Computed values

compound; space group; system; functional; remark; result; lab value
PdRuSi; P-62m; (0001) plane strained biaxially by +1%; DFT (PBEsol); -; "density of states within about 0.2 eV of the Fermi level 0.905 states/eV per atom; spin polarisation near the Fermi level -7.68 %; largest spin moment on one atom 0.217 μB; energy relative to the unstrained cell 1.711 meV/atom; mean in-plane stress, positive in tension 2.292 GPa"; -
TiSeTe; -; 2D form, at the lattice parameters of HfSeTe; DFT (PBE); doubtful; density of states within about 0.2 eV of the Fermi level 0.245 states/eV per atom; -
InBNSb; P3m1; at the lattice parameters of InBNAs; DFT (PBEsol); -; density of states within about 0.2 eV of the Fermi level 0.098 states/eV per atom; -
HfTa4C5; R-3m; +1% biaxial strain in the (0001) plane; DFT-LDA; -; density of states within about 0.2 eV of the Fermi level 0.268 states/eV per atom; -
IrNi2Au; Pmmm; under 4.5 GPa; MS2; -; "density of states within about 0.2 eV of the Fermi level 1.019 states/eV per atom; mean Fermi velocity 3.033 10⁵ m/s; spin polarisation near the Fermi level -6.13 %; largest spin moment on one atom 0.621 μB"; -
MnSb; P63/mmc; -; DFT (PBE); -; "density of states within about 0.2 eV of the Fermi level 0.601 states/eV per atom; spin polarisation near the Fermi level -5.81 %; largest spin moment on one atom 3.241 μB"; ordered moment 3.3 μB (powder, for Mn, 293 K, form factor extrapolated to H = 0, neutron diffraction)
Fe2CoNi; P4/mmm; (001) plane strained biaxially by +1%; DFT-LDA; -; "density of states within about 0.2 eV of the Fermi level 1.299 states/eV per atom; spin polarisation near the Fermi level -76.56 %; largest spin moment on one atom 2.639 μB"; -
cubic BaFeO3; -; -; MS2; -; "density of states within about 0.2 eV of the Fermi level 0.224 states/eV per atom; spin polarisation near the Fermi level -18.83 %; largest spin moment on one atom 3.013 μB"; -
Co6PtPd; P4/mmm; on the lattice of Co6PtNi; DFT-LDA; -; "density of states within about 0.2 eV of the Fermi level 1.223 states/eV per atom; spin polarisation near the Fermi level -52.07 %; largest spin moment on one atom 1.669 μB"; -
MnFeCo2Ni4; Pmm2; [010]–[001] shear strain: +4.5%; DFT (PBEsol); -; "density of states within about 0.2 eV of the Fermi level 0.985 states/eV per atom; spin polarisation near the Fermi level -9.50 %; largest spin moment on one atom 2.887 μB; energy relative to the unstrained cell 10.22 meV/atom; shear stress 6.878 GPa"; -
fcc La; Fm-3m; -; DFT (PBEsol); -; "density of states within about 0.2 eV of the Fermi level 1.805 states/eV per atom; shear modulus (Hill average) 18.60 GPa; Young's modulus (Hill average) 45.60 GPa; elastic constant C11 44.41 GPa; elastic constant C12 19.39 GPa; elastic constant C44 24.27 GPa"; "C11 34.5 GPa (fcc, single crystal, 298 K, metastable fcc phase), C12 20.4 GPa (fcc, single crystal, 298 K, metastable fcc phase), C44 18 GPa (fcc); La (P63/mmc): shear modulus 15 GPa (298 K), Young's modulus 38.4 GPa (low reliability)"
TiZn2Ge; P4/mmm; -; DFT (PBEsol); -; "density of states within about 0.2 eV of the Fermi level 0.334 states/eV per atom; mean Fermi velocity 6.046 10⁵ m/s"; -
cubic perovskite SrNbO3; -; -; SCAN; -; density of states within about 0.2 eV of the Fermi level 0.248 states/eV per atom; -
TaCu; C2/m; +1% biaxial strain in the (010) plane; optB88-vdW; -; "density of states within about 0.2 eV of the Fermi level 0.683 states/eV per atom; energy relative to the unstrained cell 1.514 meV/atom; mean in-plane stress, positive in tension 1.868 GPa"; -
Nb3Mo3C4; P4mm; (001) plane strained biaxially by -0.8%; DFT (PBEsol); -; "density of states within about 0.2 eV of the Fermi level 0.481 states/eV per atom; energy relative to the unstrained cell 3.292 meV/atom; mean in-plane stress, positive in tension -5.265 GPa"; -
Pb2ZnTe3; I4/mmm; -; DFT (PBE); doubtful; density of states within about 0.2 eV of the Fermi level 0.085 states/eV per atom; -